Simulation summary

Calculations on the reaction [C4H9S]* + MoCp2H2 → H* + [C4H9S]MoH(C5H5)2 (MoCp2H2 = bis(cyclopentadienyl)dihydridomolybdenum) at a full inhibitor layer of butanethiol (bound by BuSH → C4H9S* + ½ H2; 5.6 per nm²), less one molecule per cell, on clean TiN(100) surface (1.78 nm² cell) with optB88-vdW//r2SCAN+rVV10 (remark: not checked against measurements; a higher saddle may lie on the way; from a constrained structure, not a true saddle; the reference layer relaxed to a lower form) yield a transition-state energy (relative to the separated reactants) of 2.16 eV and an activation barrier (from the adsorbed state) of 2.82 eV.

Calculations on the reaction Mo(PhEt)2 → C16H19Mo* + H* (by C-H scission; Mo(PhEt)2 = bis(ethylbenzene)molybdenum) at a full inhibitor layer of acetic acid (bound by AcOH → C2H3O* + O* + ½ H2; 3.9 per nm²) on bare Mo(110) (1.54 nm² cell) with optB88-vdW//r2SCAN+rVV10 (remark: not checked against measurements) yield a transition-state energy (relative to the separated reactants) of 1.38 eV, a shift of the transition-state energy by the inhibitor (inhibited less uninhibited surface, each at its best site) of 4.24 eV and a reaction energy (from the separated reactants to the adsorbed products) of 0.71 eV.

With HSE06-D3(BJ)//r2SCAN+rVV10, we obtain for the reaction Mo(C6H6)2 → Mo(C6H6)* + C6H6 at a full inhibitor layer of bis(dimethylamino)dimethylsilane (bound by SiMe2(NMe2)2 + H* → SiC4H12N* + C2H7N; 1.8 per nm²) on amorphous Al2O3 with 7.2 OH per nm² (1.11 nm² cell) (remark: not checked against measurements; a structure isn't fully relaxed; from a constrained structure, not a true saddle; one patch of a glass that a learned potential made; the slab has a lower form) a transition-state energy (relative to the separated reactants) of 1.12 eV and a shift of the transition-state energy by the inhibitor (inhibited less uninhibited surface, each at its best site) of 0.31 eV.

With rev-vdW-DF2//r2SCAN+rVV10, we obtain for the reaction Hf(NMe2)4 → HfC8H24N4(H)* (in which the surface's O-H bond parts, with what it took from the surface in brackets; Hf(NMe2)4 = tetrakis(dimethylamido)hafnium) at a full inhibitor layer of pivalic acid (bound by tBuCOOH + OH* → C5H9O2* + H2O; 3.3 per nm²) on amorphous HfO₂ with 6.7 OH/nm² (1.19 nm² cell) (remark: not checked against measurements; an unconfirmed saddle; one patch of a glass that a learned potential made) a transition-state energy (relative to the separated reactants) of 1.39 eV, an activation barrier (from the adsorbed state) of 1.94 eV and a shift of the transition-state energy by the inhibitor (inhibited less uninhibited surface, each at its best site) of 3.27 eV.

Calculations on the reaction [C2H3O2]* + RuCpEt(CO)2 → [C2H3O2]Ru(C5H5)Et(CO)* + CO (RuCpEt(CO)2 = dicarbonyl(cyclopentadienyl)(ethyl)ruthenium) at a full inhibitor layer of acetic acid (bound by AcOH + OH* → C2H3O2* + H2O; 0.7 per nm²) on methylated amorphous SiO2 (a model of SiOCH), with 2.8 Si-CH3 and 1.4 OH per nm² (1.45 nm² cell) with ωB97M-V//r2SCAN+rVV10 (remark: not checked against measurements; an unconfirmed saddle; one patch of a glass that a learned potential made; the slab may have a lower form) yield a transition-state energy (relative to the separated reactants) of 1.73 eV and an activation barrier (from the adsorbed state) of 2.36 eV.

Calculations on the reaction [C6H17N2Si]* + Ru(PhEt)(Et-chd) → [C6H17N2Si]Ru(PhEt)* + Et-chd (Ru(PhEt)(Et-chd) = (1-ethyl-1,4-cyclohexadiene)(ethylbenzene)ruthenium) at a full inhibitor layer of bis(dimethylamino)dimethylsilane (bound by SiMe2(NMe2)2 → SiC6H17N2* + ½ H2; 1.9 per nm²) on bare Ru(0001) (1.57 nm² cell) with optB88-vdW//r2SCAN+rVV10 (remark: not checked against measurements; from a constrained structure, not a true saddle) yield a transition-state energy (relative to the separated reactants) of 1.93 eV and an activation barrier (from the adsorbed state) of 2.91 eV.

With r2SCAN+rVV10, we obtain for the reaction Ru(chd)(CO)3 → Ru(chd)(CO)2* + CO* (with further changes of bonds; Ru(chd)(CO)3 = tricarbonyl(1,3-cyclohexadiene)ruthenium) on bare TiSi₂(001) in the C54 phase (1.57 nm² cell) (remark: this method missed its lab check on barriers; other bonds change too; the slab has a lower form) a transition-state energy (relative to the separated reactants) of -2.48 eV.

Calculations on the reaction RuO4 → RuO4* (in which the surface's Si-N bond parts) at a full inhibitor layer of CF3COOH (bound by CF3COOH + NH2* → C2O2F3* + NH3; 3.4 per nm²), less one molecule per cell, on non-crystalline Si₃N₄ with 4.3 surface NH₂ and 4.3 surface NH per square nanometer (1.16 nm² cell) with r2SCAN+rVV10 (remark: not checked against measurements; a lower path may exist; a structure isn't fully relaxed; from a constrained structure, not a true saddle; its edge-sharing tetrahedra may be unusually reactive; one patch of a glass that a learned potential made; the slab has a lower form) yield a transition-state energy (relative to the separated reactants) of 4.01 eV, an activation barrier (from the adsorbed state) of 4.62 eV and a shift of the transition-state energy by the inhibitor (inhibited less uninhibited surface, each at its best site) of 3.60 eV.

With optB88-vdW//r2SCAN+rVV10, we obtain for the reaction Zr(NMe2)4 → C8H23N4Zr* + H* (by C-H scission; Zr(NMe2)4 = tetrakis(dimethylamido)zirconium) at a full inhibitor layer of acetic acid (bound by AcOH → C2H3O2* + ½ H2; 7.4 per nm²), less one molecule per cell, on pristine W(110) (1.48 nm² cell) (remark: not checked against measurements; an unconfirmed saddle) a transition-state energy (relative to the separated reactants) of 1.36 eV, an activation barrier (from the adsorbed state) of 2.09 eV and a shift of the transition-state energy by the inhibitor (inhibited less uninhibited surface, each at its best site) of 4.44 eV.

With PBE0-D3(BJ) on r2SCAN+rVV10 geometries, we obtain for the reaction P-O + H2O → P-OH + H-O of one molecule with one P-O bond in phosphosilicate glass with one P to eight Si (modelled as Si32P4O74) (at one 1.57 Å bond picked as typical, with the attacked P bonded to 4 O, and the leaving O to 1 P and 1 Si at an angle of 132° to the bond) (remark: barely checked against measurements; the glass is a bond-switching model; probably about 0.2 eV too low, to judge by coupled cluster on molecules; the highest of 2 saddles; the H passes by way of another atom; a higher saddle may lie on the way) a transition-state energy (relative to the free gas and the empty glass) of 1.60 eV and an activation barrier (from the molecule's lowest state beside the bond) of 2.18 eV.

Calculations on the ligand transfer F* + AlCl(CH3)2 → Cl* + AlF(CH3)2, which hands Cl to a top Hf atom (originally bonded to 6 F) on amorphous HfF4 (1.39 nm² cell) with rev-vdW-DF2//r2SCAN+rVV10 (remark: r2SCAN+rVV10 missed its lab check on barriers; a barrierless path may exist; a lower path may exist; much of the barrier may be the way back from a partly reacted state; one site of one small amorphous model) yield a transition-state energy (relative to the separated reactants) of -0.65 eV and a reverse barrier (from the adsorbed products) of 0.60 eV.

With HSE06-D3(BJ)//r2SCAN+rVV10, we obtain for the reaction O-H* + HfCl4 → O-HfCl3* + HCl at a full inhibitor layer of aniline (bound by aniline + OH* → C6H6N* + H2O; 2.7 per nm²), less one molecule per cell, on amorphous TiO₂ with 4.1 OH/nm² (1.46 nm² cell) (remark: not checked against measurements; one patch of a glass that a learned potential made) a transition-state energy (relative to the separated reactants) of -1.76 eV, an activation barrier (from the adsorbed state) of 0.99 eV, a shift of the transition-state energy by the inhibitor (inhibited less uninhibited surface, each at its best site) of -0.09 eV, a reaction energy (from the separated reactants to the adsorbed products) of -1.78 eV and a reaction energy (from the separated reactants to the separated products) of -1.42 eV.

Calculations on the reaction O-H* + butanal → O-(butanal·H)* on hydroxylated m-ZrO₂(1̄11) surface (4.5 bridging OH/nm²) (1.33 nm² cell) with HSE06-D3(BJ)//r2SCAN+rVV10 (remark: r2SCAN+rVV10 missed its lab check on barriers) yield a transition-state energy (relative to the separated reactants) of -0.68 eV.

With PBE0-D3(BJ) on r2SCAN+rVV10 geometries, we obtain for the reaction Si-N + H2 → Si-H + H-N of one molecule with one Si-N bond in amorphous SiOCN with 11% H (modelled as Si40O40N18C10H14) (at one 1.74 Å bond picked for a low transition state, with the attacked Si bonded to 1 O, 1 N and 2 C, and the leaving N to 1 H and 2 Si at angles of 113° and 121° to the bond) (remark: barely checked against measurements; the glass is a bond-switching model; probably about 0.2 eV too low, to judge by coupled cluster on molecules; the highest of 2 saddles) a transition-state energy (relative to the free gas and the empty glass) of 1.72 eV and an activation barrier (from the molecule's lowest state beside the bond) of 1.88 eV.

With PBE0-D3(BJ) on r2SCAN+rVV10 geometries, we obtain for the reaction Si-H + CH3OH → Si-OCH3 + H2 of one molecule with one Si-H bond in amorphous Si₄₄N₆₂H₂₆ (a model of SiN:H at 20 at.% H concentration) (at one 1.47 Å bond picked as typical, with the attacked Si bonded to H at 1.47, N at 1.69, N at 1.70 and N at 1.71 Å, and the leaving H to 1 Si) (remark: barely checked against measurements; the glass is a bond-switching model; probably about 0.2 eV too low, to judge by coupled cluster on molecules) a transition-state energy (relative to the free gas and the empty glass) of 1.82 eV and an activation barrier (from the molecule's lowest state beside the bond) of 2.75 eV.

With optB88-vdW//r2SCAN+rVV10, we obtain for the reaction [C4H10O3P]* + Ru(tmm)(CO)3 → [C4H10O3P]Ru(tmm)(CO)2* + CO (Ru(tmm)(CO)3 = tricarbonyl(trimethylenemethane)ruthenium) at a full inhibitor layer of butylphosphonic acid (bound by BuPO3H2 → PC4H10O3* + ½ H2; 5.4 per nm²) on pristine Cu(111) (1.48 nm² cell) (remark: not checked against measurements; from a constrained structure, not a true saddle) a transition-state energy (relative to the separated reactants) of 5.08 eV and an activation barrier (from the adsorbed state) of 5.58 eV.

With r2SCAN+rVV10, we obtain for the reaction Si-H + HCl → Si-Cl + H2 of one molecule with one Si-H bond in a-SiC:H with 42 at.% H (modeled as Si₄₀C₄₄H₆₀) (lowest found in a search over such bonds) (remark: barely checked against measurements; the glass is a bond-switching model; probably about 0.2 eV too low, to judge by coupled cluster on molecules) a transition-state energy (relative to the free gas and the empty glass) of 0.69 eV.